Hf(CN2)2 in C2/c, monoclinic by r²SCAN+rVV10 => strength per volume of all the infrared lines between 1800 and 2500 cm⁻¹ 122.77 km/mol per Å³